Calculated properties

optB88-vdW//rev-vdW-DF2 run on Ru(CH2CHCHCH2)(PhEt) adsorbed on Ru(0001) precovered with 7.5 O per nm², 1.59 nm² cell, PhEt: ethylbenzene (remark: the same calculation in rev-vdW-DF2 missed its lab check on clean surfaces; an adsorbate's ring lies on the surface, and has nearly left its metal; an adsorbed state may be short-lived; a bond is so stretched that an adsorbate may be little more than its pieces) finished: change in adsorption energy relative to the clean surface (positive = weaker binding) = 1.00 eV